First-principles data

formula & system & method & remark & change in specific resistance relative to the clean grain boundary [fΩ m²] & RA [fΩ m²] & average electron reflection coefficient [%] & Landauer conductance per unit cross-sectional area [×10¹⁵ S/m²] \\
\hline
Σ5 (001) twist bicrystal of bcc Mo with Ti at the interface & Mo-site substitution, solute areal density 1.01 nm⁻² & PBEsol + Landauer transport & the same calculation in r2SCAN missed its lab check on pure metals' clean boundaries; the solute hardly binds there; the solute's site lies off the boundary plane; may not be converged & 0.010 & 1.08 & 57.8 & 0.5367 \\